compound & symmetry & case & method & remark & result \\
\hline
polar Pca2₁ ZrO$_2$ containing Be on 3.12% of cation sites together with compensating O-site vacancies on 1.56% of O sites & - & (111) epitaxial film, biaxial strain of 0%, alloy modelled by one Zr$_{31}$BeO$_{63}$ SQS, spatially uniform switching by oxygen transit through the metal planes, via Pbcm & r2SCAN+rVV10 & - & volume per cation site (at the transition state) 33.27 Å³; computed band gap (at the transition state) 3.57 eV \\
wurtzite GaN & P63mc & Ca on Ga's site next to interstitial H, charge +1, spin 1/2, about C1 symmetry, nucleus: Ca with 4 N at 2.20 to 2.28 Å, part of the defect, 2.28 Å from the atom with the most spin & DD-PBE0 on HSE06 geometries & - & quadrupole coupling eQVzz/h of ⁴³Ca -3.20 MHz; net spin on the atom (in its Voronoi cell) 0.041 electrons \\
bilayer of GaSe-type Ga2SSe (S-Ga-Ga-Se from the bottom) in AbbA CaaC stacking & - & stacking listed bottom to top, anions in uppercase & HSE06 on r2SCAN+rVV10 geometries & not checked against measurements & computed band gap 2.61 eV \\
amorphous Si$_2$N$_2$O with 1.7 × 10¹⁴ NH$_2$/cm², 3.4 × 10¹⁴ OH/cm² and 3.4 × 10¹⁴ NH/cm² & - & etch step (*N)(*O)2Si(NH2) + HCl(g) → (*N)(*O)2SiCl + NH3(g) (HCl replacing NH2), cleavage of the 1.71 Å bond of the Si initially coordinated by O at 1.63 and 1.64 Å and N at 1.71 and 1.72 Å, cell area 1.18 nm² & r2SCAN+rVV10 & this method missed its lab check on barriers; a higher saddle may lie on the way; its edge-sharing tetrahedra may be unusually reactive; one patch of a glass that a learned potential made; one site of one small amorphous model; the saddle covers only a later part of the step; the saddle covers only part of the step; the surface is metastable, as it has a lower form & reverse barrier (from the adsorbed products) 0.79 eV \\
h-BN & P63/mmc & C on B's site next to a vacancy of B, at the measured lattice, charge 0, spin 1, about Cs symmetry, nucleus: B with 3 N at 1.40 to 1.46 Å, 1.4 Å from the atom with the most spin & HSE06 & not fully relaxed; in a test radical the isotropic part was over 25% off the all-electron value & principal ¹¹B hyperfine value (smallest in size) 2.50 MHz; principal ¹¹B hyperfine value (middle in size) -6.53 MHz; principal ¹¹B hyperfine value (largest in size) -9.11 MHz; core-polarization part of the isotropic ¹¹B hyperfine coupling 0.65 MHz \\
surface reaction SiHF$_3$(a) → SiHF$_2$(a) + F(a) on the Si termination of HfSi(210) (unit cell axes b < c < a) & - & - & rev-vdW-DF2 & this method missed its lab check & activation barrier from the adsorbed reactant 0.23 eV; energy of the transition state relative to the gas-phase reactant -0.81 eV \\
reaction Ru(C2H5)Cp(CO)2* → Ru(cyclo[CCHCHCHCH])(C2H5)(CO)2* + H* on Ru(0001) precovered with 7.5 NH per nm² & - & periodic surface cell of 1.59 square nanometres & optB88-vdW//rev-vdW-DF2 & the same calculation in rev-vdW-DF2 missed its lab check on clean surfaces' barriers; the layer has a lower arrangement that the search missed & activation barrier from the adsorbed reactant 0.71 eV; energy of the transition state relative to the gas-phase reactant -1.20 eV; energy of the transition state less that on the clean surface, both relative to the gas 1.14 eV \\
α-Ge & - & phosphorus–vacancy pair (E center), at the measured lattice, charge 0, spin 1/2, about Cs symmetry, nucleus: Ge with 3 Ge at 2.47 to 2.56 Å, 3.51 Å from the atom with the most spin, mean of 2 alike & HSE06 & probably depends on the cell's size; sensitive to the k-mesh; the isotropic part lacks core polarization & principal ⁷³Ge hyperfine value (smallest in size) -30.2 MHz; principal ⁷³Ge hyperfine value (middle in size) -31.2 MHz; principal ⁷³Ge hyperfine value (largest in size) -35.8 MHz \\